compound	case	theory	remark	result
GaN(0001):F (3 F per 4 top Ga)	ligand transfer F* + Hacac → acac* + HF, which hands acac to a top Ga atom (originally bonded to 3 N and 3 F), surface unit cell of 1.40 nm²	rev-vdW-DF2//r2SCAN+rVV10	not checked against measurements; other bonds change too; the polar slab has an unscreened field	energy of reaction between the separated reactants and the separated products -1.37 eV; reaction energy from the separated reactants to the adsorbed products, before desorption -2.49 eV; desorption energy of the product molecule 1.12 eV
the reaction CO* → C* + O* on Rh(211) precovered with 5.6 C per nm²	1.07 nm² cell	rev-vdW-DF2	not checked against measurements; the surface itself rearranges; the layer has a lower arrangement that the search missed	ΔE of reaction with adsorbates at infinite separation 1.23 eV
the reaction SiH4* → SiH3* + H* on Si-terminated PtSi(011) (axes b < a < c) precovered with 3.8 CH3 per nm²	1.58 nm² cell	RPBE//rev-vdW-DF2	not checked against measurements	ΔE of reaction with adsorbates at infinite separation -1.18 eV
reaction TiCp2* → Ti(cyclo[CCHCHCHCH])(Cp)* + H* on Si-terminated C49-TiSi2(021) (axes a < c < b)	-	optB88-vdW//rev-vdW-DF2	this method puts whole depositions too far uphill; the surface itself rearranges	ΔE of reaction with adsorbates at infinite separation -1.01 eV
H transfer from adsorbed Hacac to the Ir(100) surface to form adsorbed acetylacetonate	Hacac: acetylacetone (enol), acac: acetylacetonate	RPBE//rev-vdW-DF2	not checked against measurements	ΔE of reaction with adsorbates at infinite separation -0.16 eV
dissociation of adsorbed CH$_2$C(CH$_2$)NH$_2$ into CH$_2$C(CH$_2$)NH* and H* on Al-terminated NiAl(100)	-	r2SCAN+rVV10//rev-vdW-DF2	not checked against measurements	ΔE of reaction with adsorbates at infinite separation -1.19 eV
bond scission in Mo(NH$_3$)(PF$_3$)$_2$* to give Mo(NH$_3$)(PF$_3$)* and PF$_3$* on a β-Mo$_2$N(001) slab terminated by Mo and N atoms	-	RPBE//rev-vdW-DF2	this method puts whole depositions too far uphill	ΔE of reaction with adsorbates at infinite separation 0.18 eV
Si(100)-(2×1) with one Si–OH and one Si–H on every dimer (same-side OH ordering along the row)	reaction O-H* + O-Ta(NMe2)4* → (O)2Ta(NMe2)3* + HNMe2 (later ligand exchange; following O-H* + Ta(NMe2)5 → O-Ta(NMe2)4* + HNMe2; the grafted Ta is bonded to one O of the surface), 1.18 nm² surface cell	RPBE//r2SCAN+rVV10	not checked against measurements; may be largely strain	reaction energy to the separated products -1.00 eV; reaction energy with the products still adsorbed -0.24 eV; desorption energy of the gaseous byproduct -0.76 eV
dissociation of adsorbed SiHI into SiH* and I* on Si-terminated Mo$_5$Si$_3$(110)	-	rev-vdW-DF2	not checked against measurements	ΔE of reaction with adsorbates at infinite separation -0.65 eV
hydroxylated ($\bar{1}$11) surface of monoclinic HfO$_2$, bearing 2.3 terminal and 2.3 bridging OH groups per square nanometre	reaction O-H* + WCl5 → O-WCl4* + HCl (first ligand exchange), surface cell area 1.31 nm²	RPBE//r2SCAN+rVV10	not checked against measurements	E(separated products) − E(separated reactants) -0.71 eV; reaction energy from separated reactants to adsorbed products, before desorption -0.74 eV; desorption energy E$_{des}$ (gaseous product) 0.03 eV
amorphous SiO$_2$ (low density)	reaction Si-O + NH3 → Si-NH2 + H-O of one molecule with one Si-O bond, one representative site, d(Si–O) = 1.63 Å, ∠Si–O–Si = 127°, attacked Si bound to 4 O, leaving O to 2 Si	r2SCAN+rVV10	this method missed its lab check on reaction energies; the glass is a bond-switching model	net reaction energy E$_{rxn}$ (reference: molecule in vacuum and empty glass matrix, negative values favorable) 0.78 eV
reaction HI* → H* + I* on Ru(0001) precovered with 1.9 chd per nm²	1.59 nm² cell, chd: 1,3-cyclohexadiene	r2SCAN+rVV10//rev-vdW-DF2	not checked against measurements	ΔE of reaction with adsorbates at infinite separation -2.41 eV
amorphous SnO$_2$ network	reaction Sn-O + H2O → Sn-OH + H-O of one molecule with one Sn-O bond, attack on the Sn of an SnO5 unit at one 2.05 Å bond chosen for a low saddle point, leaving O shared by 3 Sn at 106° and 126° to that bond	r2SCAN on r2SCAN+rVV10 geometries	the same calculation in r2SCAN+rVV10 missed its lab check on reaction energies; a learned potential made the glass; other bonds change too; the search is unsure in glasses with a metal; the attacked bond doesn't fully break	net reaction energy E$_{rxn}$ (reference: molecule in vacuum and empty glass matrix, negative values favorable) -0.64 eV
the reaction CH3C(CH2)CH3* → CH3C(CH)CH3* + H* on Al/Ru-terminated RuAl(110)	-	optB88-vdW//rev-vdW-DF2	not checked against measurements	ΔE of reaction with adsorbates at infinite separation -0.09 eV
clean Ge(001)-2×1	reaction P (second layer) + Ge (top layer) → P (top layer) + Ge (second layer) (direct exchange between the top two layers; the two bonded atoms swap places directly, with no adatom or vacancy to help), 2.56 nm² cell	r2SCAN+rVV10	not checked against measurements; the reference surface relaxed to a lower form	energy change of the reaction -0.19 eV; reaction energy for forming the product at the most favorable site found -0.24 eV
CO dissociation to C* + O* on Si-terminated NbSi$_2$(10$\bar{1}$2) at 13.7 nm⁻² Si precoverage	1.53 nm² surface supercell	rev-vdW-DF2	not checked against measurements; the surface itself rearranges; the layer has a lower arrangement that the search missed	ΔE of reaction with adsorbates at infinite separation -1.27 eV
CH$_3$OH(ads) → CH$_3$O(ads) + H(ads) on Al/Cu-terminated η2-CuAl(001) in the b < c < a axis setting	-	optB88-vdW//rev-vdW-DF2	not checked against measurements	ΔE of reaction with adsorbates at infinite separation -0.97 eV
the reaction Hf(N(CH3)2)3(NH)* → Hf(N(CH3)2)3N* + H* on Hf/N-terminated HfN(100)	-	optB88-vdW//rev-vdW-DF2	this method puts whole depositions too far uphill	ΔE of reaction with adsorbates at infinite separation 0.08 eV
bare β-Si3N4(0001)	reaction Ti(NMe2)4 → Ti(NMe2)3* + NMe2* (dissociative adsorption), 1.50 nm² surface cell	r2SCAN+rVV10	not checked against measurements; other bonds change too	E(product) − E(separated reactants) -6.92 eV
amorphous As2Se3	reaction Se-Se + H2O → Se-OH + H-Se of one molecule with one Se-Se bond, at one 2.36 Å bond picked for a low transition state, with the attacked Se bonded to 1 Se and 1 As, and the leaving Se to 1 Se and 1 As at an angle of 99° to the bond	rev-vdW-DF2 on r2SCAN+rVV10 geometries	the same calculation in r2SCAN+rVV10 missed its lab check on reaction energies; a learned potential made the glass	net reaction energy E$_{rxn}$ (reference: molecule in vacuum and empty glass matrix, negative values favorable) 1.03 eV
HfSi(210) surface reaction SiF$_3$N(CH$_3$)$_2$* → SiF$_2$N(CH$_3$)$_2$* + F* (Si-terminated slab, cell edges b < c < a)	-	RPBE//rev-vdW-DF2	not checked against measurements	ΔE of reaction with adsorbates at infinite separation -0.79 eV
reaction ZrBr$_2$* + H* → ZrBr* + HBr* on Si-terminated ZrSi$_2$(021) (axes c < a < b)	-	RPBE//rev-vdW-DF2	this method puts whole depositions too far uphill	ΔE of reaction with adsorbates at infinite separation 1.89 eV
Si$_{36}$O$_{75}$H$_6$ model of amorphous SiO$_2$ with a 1:6 OH-to-Si ratio	reaction Si-OH + CH3OH → Si-OCH3 + H2O of one molecule with one Si-OH bond, attack at Si in 4-fold O coordination, leaving O attached to 1 H and 1 Si with a bond angle of 121°, at one 1.61 Å bond selected for a low-energy TS	r2SCAN+rVV10	this method missed its lab check on reaction energies; the glass is a bond-switching model; includes a lasting rearrangement of the glass	final-state energy relative to the free reactant molecule and pristine glass (by-product in the gas phase, negative if exoergic) 0.30 eV
(110) facet of ZnF$_2$	ligand transfer F* + HCOOH → HCOO* + HF, which hands HCOO to a top Zn atom (originally bonded to 5 F), surface unit cell of 1.65 nm²	rev-vdW-DF2//r2SCAN+rVV10	not checked against measurements; the product has a lower form	energy of reaction between the separated reactants and the separated products -0.12 eV; desorption energy of the product molecule 0.55 eV